Simulation summary

According to r²SCAN, an In dopant on a Si site (site 2 of 2) in ordered Si2.5Ge0.5N4 (I-4, no. 82) (10% In) has a net spin moment of the cell of 1 μB and a largest spin moment on one atom of 0.085 μB.

At the GGA-PBEsol level, a Sc dopant on a Hf site (site 4 of 5) in HfSiC2 (Cm, no. 8) (10% Sc) (remark: doubtful) shows a net spin moment of the cell of 0.001 μB and a largest spin moment on one atom of 0.000 μB.

According to PBE+D3(BJ), an As dopant on a S site (next to 3 Sn) in hafnium tin sulfide (HfSn2S6) (C2/m, no. 12) (1 in 18) (remark: doubtful) has a net spin moment of the cell of 0.093 μB and a largest spin moment on one atom of 0.017 μB.

At the GGA-PBEsol level, an In dopant on a Pt site in a sheet of platinum selenide (PtSe2) (8.33% In) (remark: doubtful) shows a net spin moment of the cell of 0.499 μB and a largest spin moment on one atom of 0.036 μB.

According to LDA+U, a Mn dopant on a Li site in sodium lithium niobium oxide (NaLiNb2O6) (R3, no. 146) (1 in 4) (remark: doubtful: the moment doesn't fit the electron count, so bands are partly filled on this k-mesh) has a net spin moment of the cell of 5.168 μB and a largest spin moment on one atom of 4.618 μB.

According to r²SCAN, a neutral Mg vacancy in Mg4GeSiO8 (I-4) (28-atom cell) has a net spin moment of the cell of 2 μB and a largest spin moment on one atom of 0.336 μB.

At the GGA-PBEsol level, a neutral As monovacancy (site 2 of 4) in indium aluminum arsenide (In6AlAs7) (I-4m2, no. 119) (28-atom cell) (remark: doubtful) shows a net spin moment of the cell of 0.394 μB and a largest spin moment on one atom of 0.024 μB.

At the GGA-PBE level, a Br dopant on a S site (next to 3 Al and 1 Ga) in gallium aluminum sulfide (GaAlS3) (P-1, no. 2) (1 in 18) (remark: doubtful: the moment doesn't fit the electron count, so bands are partly filled on this k-mesh) shows a net spin moment of the cell of 0.665 μB and a largest spin moment on one atom of 0.151 μB.

At the PBE+D3(BJ) level, As substituting for Se (site 1 of 3) in Al2Se3 (Cc) (1 in 18) shows a net spin moment of the cell of 1 μB and a largest spin moment on one atom of 0.805 μB.

At the GGA-PBEsol level, a Zr dopant on a Nb site in high-temperature tetragonal NbPO5 (1 in 4) shows a net spin moment of the cell of 0.925 μB and a largest spin moment on one atom of 0.284 μB.

According to GGA-PBE, a neutral Mg monovacancy in ordered Mg0.5Zn0.5O (R-3m, no. 166) (32-atom cell) (remark: doubtful: the moment doesn't fit the electron count, so bands are partly filled on this k-mesh) has a net spin moment of the cell of 0.744 μB and a largest spin moment on one atom of 0.094 μB.

At the DFT-LDA level, an In dopant on a W site in 2H-WSe2 (P63/mmc, no. 194) (1 in 8) (remark: doubtful) shows a net spin moment of the cell of 0.030 μB and a largest spin moment on one atom of 0.004 μB.

At the vdW-DF2 level, a neutral Sn monovacancy in ordered Sn0.2Si0.8C (R3m, no. 160) (40-atom cell) (remark: doubtful: the moment doesn't fit the electron count, so bands are partly filled on this k-mesh) shows a net spin moment of the cell of 1.125 μB and a largest spin moment on one atom of 0.555 μB.

At the GGA-PBE level, a Se dopant on a N site in a sheet of BN (1 in 16) shows a net spin moment of the cell of 1 μB and a largest spin moment on one atom of 0.050 μB.

According to GGA-PBE, P substituting for O (site 1 of 6) in GaAl3O6 (Cm) (1 in 18) has a net spin moment of the cell of 1 μB and a largest spin moment on one atom of 0.276 μB.

At the GGA-PBEsol level, Sb substituting for Se in Cd2SSe (R3m) (1 in 7) (remark: doubtful: the moment doesn't fit the electron count, so bands are partly filled on this k-mesh) shows a net spin moment of the cell of 0.784 μB and a largest spin moment on one atom of 0.140 μB.